DFT results

Crystal  Symmetry  Functional  Remark  Formation energy per atom [eV per atom]
As$_{2}$BaCuNi  I$\bar{4}$m2  GGA-PBE  -  -0.57
HoCo4B4  P42/nmc  GGA-PBE  -  -0.51
C$_{2}$FeNSr  P4/mmm  GGA-PBEsol  doubtful: it includes the strain energy of another functional's geometry  0.90
LaMg$_{5}$Y$_{4}$  P4/mmm  PET-OMAD-S (machine-learned potential)  -  -0.11